Simulation summary

According to r²SCAN, the (110) surface of CaCu4Al8 (space group I4/mmm) (ending in 2 Al over 2 Al and 2 Cu) has a WF of 4.37 eV. At the r²SCAN level, a V_Se⁰ center in ordered ZnSe0.75S0.25 (space group No. 160) (Wyckoff position 3a at (0, 0, 0.56), Se-rich limit) shows a formation enthalpy of 3.77 eV. According to r²SCAN with HSE06 band edges, a F_S center in TiCu2Rb2S4 (space group No. 132) (optimal growth conditions for forming the defect) (remark: further charges may be stable) has a defect formation energy E^f for a mid-gap Fermi level of 1.29 eV. At the r²SCAN with HSE06 band edges level, N on O's site in AgAlGe2O6 (space group C2/c) (site 8f at 0.15 0.46 0.47) (remark: further charges may be stable) shows a zero-phonon line (ZPL) for electron capture at q = 0 of 1.66 eV, a reorganization energy for electron capture by the q = 0 defect of 0.86 eV, a mean energy of the phonons coupled to electron capture by a center of charge 0 of 66 meV, a classical barrier for nonradiative electron capture in the 0 charge state of 0.18 eV, a vertical emission energy for radiative electron capture by the 0 state of 0.80 eV and an emission FWHM at 300 K for electron capture in charge state 0 of 0.61 eV. According to r²SCAN with HSE06 band edges, N on O's site in Ba2YTaO6 (space group Fm-3m) (remark: further charges may be stable; The perfect crystal gains by a distortion that a defect or a carrier set off in another calculation, so it is probably unstable at 0 K, and these numbers are for the undistorted form) has a (+3/+2) charge transition level above the VBM of 0.66 eV, a (+3/+2) charge transition level below the CBM of 4.30 eV, a (+2/0) charge transition level above the VBM of 1.54 eV, a (+2/0) charge transition level below the CBM of 3.42 eV, a (0/−1) charge transition level above the VBM of 1.89 eV and a (0/−1) charge transition level below the CBM of 3.07 eV. According to r²SCAN, the F_N–Mn_Ga center in wurtzite gallium mononitride (space group No. 186) has a complex binding energy (positive if bound) for (F_N-Mn_Ga)⁺² from F_N⁺² + Mn_Ga⁰ of 0.55 eV, a complex binding energy (positive if bound) for (F_N-Mn_Ga)⁺¹ from F_N⁺² + Mn_Ga⁻¹ of 1.43 eV and a complex binding energy (positive if bound) for (F_N-Mn_Ga)⁻¹ from F_N⁰ + Mn_Ga⁻¹ of 0.71 eV. At the HSE level, interstitial H in Cd5OS4 (space group I-4m2) shows a (+1/0) charge transition level above the VBM of 1.72 eV and a (+1/0) charge transition level below the CBM of 0.02 eV. According to r²SCAN+rVV10 with HSE06 band edges, a Mg_Al center in cubic aluminium antimonide (optimal growth conditions for forming the defect) has a formation energy E_f of the defect with charge 0 for a Fermi level at the top of the valence band of 1.03 eV and a formation energy E_f of the defect with charge -1 for a Fermi level at the top of the valence band of 1.09 eV.